Computed values

According to r2SCAN, PdAu2Sn6 (No. 12) has a density of states at the Fermi level with spin-orbit coupling of 0.35 per eV per atom.
According to r2SCAN, La8InGa2 (Immm) has a real part of the dielectric constant at a wavelength of 633 nm of -10 and an imaginary part of the dielectric function at 633 nm of 24.
At the r2SCAN+rVV10 level, PaOBrCl (R3m) shows a local magnetic moment on Pa of 0.65 μ_B.
At the r2SCAN+U level, uraninite (UO2) shows an average volume of uranium atoms by Bader partitioning of 16.1 Å^3 and an average volume of oxygen atoms by Bader partitioning of 12.5 Å^3.
At the r2SCAN level, V6MoRu (Amm2) shows a ρλ product along the least favorable axis of 8.09 ×10⁻¹⁶ Ω m².
According to r2SCAN+rVV10, Cs2MnVS4 (No. 70) has a Cs-site Vzz of 1.93 ×10²¹ V/m², a cesium electric field gradient (EFG) asymmetry parameter of 0.93, a Cs quadrupolar coupling magnitude of 0.160 MHz, a highest Cs NQR frequency of 0.031 MHz, a Mn-site Vzz of -4.05 ×10²¹ V/m² and a manganese electric field gradient (EFG) asymmetry parameter of 0.07.
According to r2SCAN, Ac2AgSbO6 (C2/m) has a calculated min. direct gap (incl. SOC) of 1.77 eV.
At the r2SCAN level, ScCuAg (No. 129) (remark: metallic, and in good metals electrons carry most of the heat) shows a bulk-to-shear modulus ratio of 2.64, a longitudinal acoustic velocity of 4.68 km/s, a transverse elastic wave velocity vt of 2.35 km/s, an average sound velocity of 2.63 km/s, a θD of 306 K and a lower limit of lattice thermal conductivity of 0.80 W m⁻¹ K⁻¹.
According to r2SCAN, RhSn (P213) has a reflectance at a wavelength of 450 nm of 47 %, a reflectance at a wavelength of 550 nm of 54 %, a reflectance at a wavelength of 633 nm of 50 % and a reflectance at a wavelength of 650 nm of 51 %.
According to r2SCAN, CaRh2GeP (I4mm) has a bulk modulus B0 of 123 GPa.
According to r2SCAN, Ba2Sr2Pd (No. 123) has an average volume of barium atoms by Bader partitioning of 41.4 Å^3, an average volume of strontium atoms by Bader partitioning of 59.5 Å^3 and an average volume of palladium atoms by Bader partitioning of 48.4 Å^3.
According to GW (G0W0 from r2SCAN), AgZn3InS5 (No. 1) has a calculated band-gap energy of 2.60 eV.